Mg5Te4S in I-4m2, (100) surface plane
functional: r²SCAN+rVV10
surface energy σ: 0.49 J/m^2

SnTe3 in P4/mmm, (201) surface
functional: r²SCAN+rVV10
remark: perhaps lowered by a distortion
surface energy σ: 0.34 J/m^2